Computed values

With ωB97M-V//r2SCAN+rVV10, we obtain for the reaction [C6H4FN]H* + Hf(NMe2)4 → [C6H4FN]Hf(NMe2)3* + HNMe2 (Hf(NMe2)4 = tetrakis(dimethylamido)hafnium) at a full inhibitor layer of FC6H4NH2 (bound by FC6H4NH2 + OH* → C6H5NF* + H2O; 3.3 per nm²) on amorphous HfO₂ surface bearing 6.7 OH groups per nm² (1.19 nm² periodic slab model) (remark: not checked against measurements; one patch of a glass that a learned potential made; other bonds change too) a reaction energy from the separated reactants to the adsorbed products of 0.11 eV and an E(separated products) − E(separated reactants) of 0.13 eV.